First-principles data

marrite (AgPbAsS3); TM (remark: doubtful: it includes the strain energy of another functional's geometry); ΔH_f: -0.29 eV per atom
ordered HgS0.4Se0.4Te0.2 [I-4m2, #119]; r2SCAN meta-GGA; ΔH_f: -0.20 eV per atom
ordered Na0.75Li0.25H3Si2O6 [P1, #1]; r2SCAN meta-GGA; ΔH_f: -2.18 eV per atom
Ti5As2S [Pbam, #55]; r2SCAN+rVV10 (remark: doubtful: it includes the strain energy of another functional's geometry); ΔH_f: -1.11 eV per atom
Fe6SiSnGe [P-6, #174]; DFT (PBEsol); ΔH_f: -0.11 eV per atom
ordered Sn4As3Se0.5S0.5 [Immm, #71]; DFT (PBEsol); ΔH_f: -0.17 eV per atom
LaYIrGa [Amm2, #38]; PET-OMat-S (machine-learned potential); ΔH_f: -0.69 eV per atom
Y5PtAu4 [P4/mmm]; r2SCAN meta-GGA; ΔH_f: -1.01 eV per atom
Cu3Ni3Sb2 [Fmmm]; DFT-LDA (remark: doubtful: it includes the strain energy of another functional's geometry); ΔH_f: 0.07 eV per atom
TaSnS4 [C2/m]; r2SCAN+D3(BJ) (remark: doubtful: it includes the strain energy of another functional's geometry); ΔH_f: -0.84 eV per atom
ZrTe3 [P2_1/m, #11], isolated sheet, 1 layer thick; r2SCAN+D3(BJ); ΔH_f: -0.76 eV per atom
AlGa5Si6P6 [Cm, #8]; r2SCAN meta-GGA; ΔH_f: -0.34 eV per atom
zeta-Cu10Sn3 [P6_3/m, #176]; WC (remark: doubtful: it includes the strain energy of another functional's geometry); ΔH_f: 0.01 eV per atom
ordered YAuSi0.25Ge0.75 [Cm, #8]; PET-OMAD-S (machine-learned potential); ΔH_f: -0.91 eV per atom
TiTaNbMo6 [Fmm2, #42]; r2SCAN meta-GGA; ΔH_f: -0.08 eV per atom
Y2OIBr [C2/m, #12]; MACE-MPA-0 (machine-learned potential) (remark: doubtful: it includes the strain energy of another functional's geometry); ΔH_f: -2.22 eV per atom